Computed values

PBEsol gives a neutral V_Rb center (10-fold site) in H1 O2 Rb1 S1 (space group C2/m, monoclinic) (40-atom host supercell) (remark: doubtful: the cell isn't fully relaxed) a net spin moment of the cell of 1 μB and a largest spin moment on one atom of 0.254 μB.